Calculated properties

LaAl (space group I4/mmm)
functional: DFT (PBEsol)
electrical resistivity at 300 K: 89 uOhm cm

TaNb2N (space group Cmmm)
functional: r2SCAN+rVV10
enthalpy of formation: -0.7 eV per atom